{"formula": "TaFe4Ni", "sg": "F-43m, No. 216", "xc": "r2SCAN meta-GGA", "remark": "metallic, and in good metals electrons carry most of the heat", "bulk over shear modulus": 1.94, "longitudinal sound speed [km/s]": 5.56, "transverse sound speed [km/s]": 3.07, "mean sound speed [km/s]": 3.42, "Debye temperature [K]": 439, "minimum lattice thermal conductivity [W/(m K)]": 1.2}
{"formula": "CaTi4Te8", "sg": "R-3m", "xc": "r2SCAN+rVV10", "remark": "metallic, and in good metals electrons carry most of the heat", "bulk over shear modulus": 1.63, "longitudinal sound speed [km/s]": 3.26, "transverse sound speed [km/s]": 1.89, "mean sound speed [km/s]": 2.10, "Debye temperature [K]": 202, "minimum lattice thermal conductivity [W/(m K)]": 0.41}
{"formula": "La5Sb4Te", "sg": "Immm", "xc": "r2SCAN+rVV10", "remark": "metallic, and in good metals electrons carry most of the heat", "bulk over shear modulus": 1.75, "longitudinal sound speed [km/s]": 4.04, "transverse sound speed [km/s]": 2.30, "mean sound speed [km/s]": 2.56, "Debye temperature [K]": 234, "minimum lattice thermal conductivity [W/(m K)]": 0.45}
{"formula": "Ag3GeSe2S2", "sg": "C2", "xc": "r2SCAN meta-GGA", "remark": "metallic, and in good metals electrons carry most of the heat", "bulk over shear modulus": 4.74, "longitudinal sound speed [km/s]": 3.68, "transverse sound speed [km/s]": 1.49, "mean sound speed [km/s]": 1.69, "Debye temperature [K]": 175, "minimum lattice thermal conductivity [W/(m K)]": 0.45}